formula  space group  theory  result
Zr4In2N  I41/amd  r²SCAN  average partial charge on zirconium by Bader partitioning 1.10 e; average partial charge on indium by Bader partitioning -1.20 e; average partial charge on nitrogen by Bader partitioning -2.01 e
Mn2FeGe5  #118  r²SCAN  μ_Fe -2.05 μ_B
MgZr5In3  #193  r²SCAN  density of states at the Fermi energy 0.74 per eV per atom
Co3Pd  #139  r²SCAN  density of states at the Fermi energy 0.62 per eV per atom
Sc4Pd3Ga16  #123  r²SCAN  reflectance at 450 nm 62 %; reflectance at 550 nm 62 %; reflectance at 633 nm 62 %; reflectance at 650 nm 62 %
AcMg2Ag  Cmcm  r²SCAN  reflectance at 450 nm 63 %; reflectance at 550 nm 69 %; reflectance at 633 nm 68 %; reflectance at 650 nm 68 %
BaTlBi  #156  r2SCAN+rVV10  average Bader volume of Ba 30.1 Å^3; average Bader volume of Tl 35.4 Å^3; average Bader volume of Bi 46.7 Å^3
Cs4AsH  #15  r2SCAN+rVV10  average Bader volume of Cs 40.9 Å^3; average Bader volume of As 56.6 Å^3; average Bader volume of H 18.1 Å^3